First-principles data

We ran r2SCAN on Ca₂Cu₃AgGa₄ intermetallic (P4̄m2) and found that its volume-normalized absorption cross section of a small nanosphere in water (400–700 nm) is 30 μm²/μm³ and its volume-normalized absorption cross section of a small nanosphere in water (700–1350 nm) is 3.5 μm²/μm³.
When CoNi₂Ir intermetallic (P2/m) is calculated with r2SCAN, the volume-normalized absorption cross section of a small nanosphere in water (400–700 nm) is 10 μm²/μm³ and the volume-normalized absorption cross section of a small nanosphere in water (700–1350 nm) is 2.9 μm²/μm³.